Calculated properties

As1 Ga1 Sc2 Ta2 in F222, #22, neutral Ga antisite on the As site (GaAs), 36-atom host supercell by GGA-PBE => density of states N(E) averaged over approximately E<sub>F</sub> ± 0.4 eV 0.561 states/eV per atom
Ga1 Pb3 in P6<sub>3</sub>/mmc, #194, neutral Ga monovacancy (VGa), 24-atom host supercell by GGA-PBE => density of states N(E) averaged over approximately E<sub>F</sub> ± 0.4 eV 0.548 states/eV per atom
Ag1 Au3 in R-3m, #166, neutral Ag monovacancy (VAg), 32-atom host supercell by GGA-PBEsol (remark: doubtful) => density of states N(E) averaged over approximately E<sub>F</sub> ± 0.4 eV 0.356 states/eV per atom
Ga2 Ta3 in P4/mbm, #127 by GGA-PBEsol => density of states N(E) averaged over approximately E<sub>F</sub> ± 0.4 eV 0.360 states/eV per atom
AlB2-type molybdenum diboride, neutral Mo monovacancy (VMo), 24-atom host supercell by r²SCAN => density of states N(E) averaged over approximately E<sub>F</sub> ± 0.4 eV 0.437 states/eV per atom
Mo1 Nb1 S3 in P2<sub>1</sub>/m, #11 by LAK => density of states N(E) averaged over approximately E<sub>F</sub> ± 0.4 eV 0.334 states/eV per atom
Nb1 S2 Se2 W1 in P3m1, #156, Mo-on-W substitution (MoW), 1 in every 4 substituted by GFN1-xTB (tight binding) (remark: doubtful: it relaxed to a cell whose proportions differ from the given one's by over 8%) => density of states N(E) averaged over approximately E<sub>F</sub> ± 0.4 eV 0.534 states/eV per atom
Cu2 Mo1 Ru3 in P-6m2, #187, Au-on-Ru substitution (AuRu) (next to 3 Cu, 3 Mo and 6 Ru), Au doping level: 16.7% by rSCAN => density of states N(E) averaged over approximately E<sub>F</sub> ± 0.4 eV 0.934 states/eV per atom
Sb1 Se4 V1 in P-6m2, #187, Cl-on-Se substitution (Cl<sub>Se</sub>) (next to 3 Sb), Cl doping level: 25% by DFT-LDA => density of states N(E) averaged over approximately E<sub>F</sub> ± 0.4 eV 0.399 states/eV per atom, DOS spin polarization near E<sub>F</sub> -14.47 %, total spin moment per cell 0.821 Bohr magnetons, maximum local spin moment 0.812 Bohr magnetons
Cu1 Zn1 in R-3m, #166, neutral Zn antisite on the Cu site (ZnCu), 32-atom host supercell by GGA-PBEsol => density of states N(E) averaged over approximately E<sub>F</sub> ± 0.4 eV 0.263 states/eV per atom
Ge2 Pt6 Si1 in P-6, #174 by r²SCAN => density of states N(E) averaged over approximately E<sub>F</sub> ± 0.4 eV 0.197 states/eV per atom
Pb1 Ti3 in P6<sub>3</sub>/mmc, #194, Mg-on-Pb substitution (MgPb), 16.7% Mg doping, +1.2% biaxial strain in the (0001) plane by GGA-PBEsol => density of states N(E) averaged over approximately E<sub>F</sub> ± 0.4 eV 1.270 states/eV per atom
MoNbS2Se2 in P-6m2 by vdW-DF-C09 => density of states N(E) averaged over approximately E<sub>F</sub> ± 0.4 eV 0.403 states/eV per atom
C14 ScRu<sub>2</sub>, Hf-on-Sc substitution (HfSc), Hf doping level: 8.33% by GGA-PBE => density of states N(E) averaged over approximately E<sub>F</sub> ± 0.4 eV 1.051 states/eV per atom
C5 Nb2 Si3 in Imm2, #44, B-on-C substitution (BC) (site 3 of 3), B doping level: 4% by GGA-PBEsol => density of states N(E) averaged over approximately E<sub>F</sub> ± 0.4 eV 0.430 states/eV per atom
C1 Hf1 N1 Ti1 in R3m, #160, B-on-C substitution (BC), 1 in every 7 substituted by GGA-PBEsol => density of states N(E) averaged over approximately E<sub>F</sub> ± 0.4 eV 0.283 states/eV per atom
CsCl-type RuTi, Zn-on-Ti substitution (ZnTi), Zn doping level: 25% by GGA-PBE => density of states N(E) averaged over approximately E<sub>F</sub> ± 0.4 eV 0.639 states/eV per atom
Fe2 Mn1 Ni6 Pt3 in Pmm2, #25 by SCAN => density of states N(E) averaged over approximately E<sub>F</sub> ± 0.4 eV 0.506 states/eV per atom, DOS spin polarization near E<sub>F</sub> -37.58 %, maximum local spin moment 3.800 Bohr magnetons
Pt (platinum) by DFT-LDA => density of states N(E) averaged over approximately E<sub>F</sub> ± 0.4 eV 1.510 states/eV per atom
Ge2 Si2 Ta1 Ti1 in F222, #22 by GGA-PBE => density of states N(E) averaged over approximately E<sub>F</sub> ± 0.4 eV 0.298 states/eV per atom
N2 Nb1 Ta1 in P-6, #174 by GGA-PBEsol => density of states N(E) averaged over approximately E<sub>F</sub> ± 0.4 eV 0.131 states/eV per atom
Cu3Au-type PdAu<sub>3</sub>, neutral Au monovacancy (VAu), 32-atom host supercell by GGA-PBEsol (remark: doubtful) => density of states N(E) averaged over approximately E<sub>F</sub> ± 0.4 eV 0.411 states/eV per atom
Co3 Ge2 Si1 Ti3 in P3, #143, Ga-on-Ge substitution (GaGe) (next to 6 Co and 3 Ti), 1 in every 6 substituted by rSCAN => density of states N(E) averaged over approximately E<sub>F</sub> ± 0.4 eV 0.682 states/eV per atom
MoN (molybdenum mononitride) in P6<sub>3</sub>/mmc, #194, As-on-N substitution (AsN), 1 in every 16 substituted by r²SCAN => density of states N(E) averaged over approximately E<sub>F</sub> ± 0.4 eV 0.432 states/eV per atom